Simulation summary

compound	case	theory	remark	isotropic ¹⁴N hyperfine coupling a [MHz]	axial ¹⁴N hyperfine coupling b (A∥ = a + 2b) [MHz]	quadrupole coupling eQVzz/h of ¹⁴N [MHz]	net spin on the atom (in its Voronoi cell) [electrons]
β-silicon nitride	vacant N site, charge +2, spin 1/2, on the N site with 3 Si at a mean 1.73 Å, about Cs symmetry, nucleus: N with 3 Si at 1.68 to 1.76 Å, 1.68 Å from the atom with the most spin, mean of 4 alike	DD-PBE0 on HSE06 geometries	this charge is never the stable one	4.44	1.21	-2.19	0.022